{"formula": "Nb2MoO3", "sg": "P4/mmm", "xc": "PBEsol", "average volume per atom [Å³ per atom]": 11.9}
{"formula": "orthorhombic InZnBr3", "sg": "Pnma", "xc": "r2SCAN+rVV10", "bulk modulus B_0 [GPa]": 24}
{"formula": "tetragonal Pd3Co2Fe (103)", "sg": "P4/mmm", "xc": "r2SCAN", "surface energy per unit area [J/m2]": 1.90}
{"formula": "CuSbTe", "sg": "Pnma", "xc": "r2SCAN", "average volume per atom [Å³ per atom]": 28.5}
{"formula": "triclinic TcSi24O47", "sg": "P1", "xc": "r2SCAN", "remark": "the magnetic order is undecided", "maximum local magnetic moment [μB]": 1.90, "spontaneous magnetization [T]": 0.04, "energetic preference for ferromagnetism over the lowest-lying alternative ordering [meV per magnetic atom]": 0.0}
{"formula": "chalcopyrite GaCuS2", "xc": "r2SCAN", "formation energy from the elements [eV/atom]": -0.71}
{"formula": "tetragonal Cu22MgCa6", "sg": "I4mm", "xc": "r2SCAN", "average volume per atom [Å³ per atom]": 16.0}
{"formula": "trigonal Be6BN4", "sg": "P-3m1", "xc": "r2SCAN", "average volume per atom [Å³ per atom]": 6.8}
{"formula": "monoclinic Ti4InN5", "sg": "C2/m", "xc": "r2SCAN", "net magnetic moment μ [Bohr magnetons per atom]": 0.00}
{"formula": "monoclinic As2Se3", "sg": "P21/c", "xc": "HSE06", "theoretical bandgap energy [eV]": 2.22, "lab value": "band gap 1.85 eV"}
{"formula": "monoclinic SnZrCs2Te4", "sg": "P2/m", "xc": "r2SCAN+rVV10", "average volume per atom [Å³ per atom]": 37.6}
{"formula": "GeSi3", "sg": "P-3m1", "case": "(01-11) surface", "xc": "r2SCAN+rVV10", "remark": "may be polar", "surface energy per unit area [J/m2]": 1.42}
{"formula": "monoclinic ReMnO5", "sg": "C2/c", "xc": "r2SCAN", "crystallographic density D_x [g cm⁻³]": 5.11, "decomposition energy (negative if stable) [meV/atom]": 124, "cohesive energy E_c [eV/atom]": 5.32}
{"formula": "Cs4ZnSe3", "sg": "Pnma", "case": "(100) surface", "xc": "r2SCAN+rVV10", "IP [eV]": 2.69}
{"formula": "ZrTiAl6", "sg": "P4/mmm", "xc": "r2SCAN", "crystallographic density D_x [g cm⁻³]": 3.77, "decomposition energy (negative if stable) [meV/atom]": 27, "cohesive energy E_c [eV/atom]": 4.45, "D(E_F) [per eV per atom]": 0.36}
{"formula": "hexagonal AlCo3Sc2", "sg": "P63/mmc", "case": "H_i", "xc": "r2SCAN", "change in the cell's net magnetic moment due to a single hydrogen interstitial [μB]": 0.03, "net magnetic moment reduction caused by one added H atom [μB]": -0.03}
{"formula": "orthorhombic RhNi2Y3As3 (101)", "sg": "Cmcm", "case": "without spin polarization", "xc": "r2SCAN", "work function φ [eV]": 3.69}
{"formula": "GaNb4N3", "sg": "P63/mmc", "xc": "a learned potential, on a structure that the potential relaxed and DFT didn't", "MLIP-relaxed volume (no DFT relaxation) [Å³ per atom]": 12.23, "MLFF formation energy E_form of the MLFF-optimised structure without DFT re-optimisation [eV/atom]": -0.930, "MLIP energy above competing phases (MLIP-relaxed structure, no DFT relaxation) [meV/atom]": 141}
{"formula": "Sc3Nb2Bi3", "sg": "P63/mcm", "case": "(0001) surface", "xc": "r2SCAN+rVV10", "surface energy per unit area [J/m2]": 1.23}
{"formula": "orthorhombic Cu3Ba2O5", "sg": "Cmmm", "xc": "r2SCAN+U", "shear modulus [GPa]": 50, "modulus of elasticity in tension [GPa]": 129}
{"formula": "monoclinic PdSr3O4", "sg": "P2/m", "xc": "the study of doping limits (r2SCAN, against HSE06's band edges)", "VBM-referenced Fermi energy at the hole-doping limit [eV]": -0.73, "n-type pinning energy below the CBM [eV]": 0.12}
{"formula": "orthorhombic CsAsS6", "sg": "Pmn21", "xc": "r2SCAN+rVV10, with faces that a learned potential relaxed and DFT didn't", "E_f (5 nm NP, from slabs relaxed by MLIP, not DFT) [eV/atom]": -0.349}
{"formula": "monoclinic Ta24Al5Se49", "sg": "Cm", "xc": "r2SCAN+D4", "remark": "the magnetic order is undecided", "maximum local magnetic moment [μB]": 0.19, "spontaneous magnetization [T]": 0.01, "magnitude of the spin polarisation P at the Fermi energy [%]": 12}
{"formula": "triclinic PbMgGa2O8H4", "sg": "P-1", "xc": "HSE06+D3", "theoretical bandgap energy [eV]": 3.56}
{"formula": "brownmillerite (AlFeCa2O5)", "xc": "r2SCAN+U", "average volume per atom [Å³ per atom]": 11.6}
{"formula": "rhombohedral RuY6O12", "sg": "R-3", "xc": "r2SCAN", "elongation of the Wulff shape": 1, "Wulff shape flatness": 1.07, "percentage area of the main crystallographic form in the equilibrium habit [%]": 72, "mean specific surface energy of the Wulff polyhedron [J/m2]": 0.89, "formation energy ΔE_f for a 5 nm crystallite [eV/atom]": -3.172, "sphericity of the Wulff shape": 0.84}
{"formula": "hexagonal In3TeSe2", "sg": "P63cm", "xc": "the study of doping limits (r2SCAN+rVV10, against HSE06's band edges)", "VBM-referenced Fermi energy at the hole-doping limit [eV]": -0.50}
{"formula": "LiMg2InTe4", "sg": "I-4", "case": "(110) surface", "xc": "r2SCAN+rVV10", "remark": "may be polar", "surface energy per unit area [J/m2]": 0.51}
{"formula": "tetragonal Y2LiNaC2", "sg": "I4/mmm", "xc": "r2SCAN", "crystallographic density D_x [g cm⁻³]": 3.14, "decomposition energy (negative if stable) [meV/atom]": 332, "cohesive energy E_c [eV/atom]": 4.33}
{"formula": "orthorhombic SnHfSe4", "sg": "Pmc21", "xc": "r2SCAN+rVV10", "formation energy from the elements [eV/atom]": -0.94}
{"formula": "hexagonal Ta7Cu3O19 (0001)", "sg": "P63/m", "xc": "PBEsol", "surface energy per unit area [J/m2]": 1.41}
{"formula": "monoclinic Gd2LiSiB3O10", "sg": "P21", "xc": "an estimate of Ce³⁺'s light (r2SCAN+U ΔSCF and a learned potential's force constants)", "predicted Stokes shift ΔS of the Ce³⁺ activator [eV]": 0.18, "estimated bandwidth of each component of the Ce³⁺ emission doublet at 300 K [meV]": 189}